When Cu3PSb (P-6m2) (under an applied pressure of 5 GPa) is calculated with GGA-PBEsol, the lattice constant a is 3.895 Å, the lattice constant c is 6.663 Å, the density is 6.512 g/cm³, the mean distance to the nearest neighbour is 2.238 Å, the shortest distance from P to its first shell of neighbours is 2.130 Å and the longest distance from P to its first shell of neighbours is 2.249 Å.